r2SCAN predicts that Al4In2PSb5 (Aem2) has a hole eff. mass (directional harmonic avg.) of 0.182 mₑ and an enthalpy of mixing ΔH_mix from the Pmm2 end members In6PSb5 and Al6PSb5 of 2.643 meV per atom.